Calculated properties

| crystal | space group | system | functional | result |
|---|---|---|---|---|
| Sn₂ZrNbO₆ | #160 | same cell size and shape as Sn₂ZrTiO₆ | PBE | electronic density of states near the Fermi level (within about 0.2 eV) 0.458 states/eV per atom |
| CdZn5Se6 | P3m1 | - | Stillinger-Weber (force field) | stiffness matrix element C44 24.31 GPa |